Computed values

With a learned potential, harmonic, on a structure that the potential relaxed and DFT didn't, we obtain for tetragonal Ca₂BeGe₂O₇ (P4̄2₁m) a lowest optical phonon at Γ (negative if imaginary) by a learned potential of 78 cm⁻¹, a highest phonon at Γ without the LO shift by a learned potential of 911 cm⁻¹, a lowest phonon among the waves that double the cell (negative if imaginary) by a learned potential of 35 cm⁻¹, a most imaginary phonon (negative, or 0 if there is none) by a learned potential of -18 cm⁻¹ and a top of the phonon spectrum by a learned potential of 920 cm⁻¹.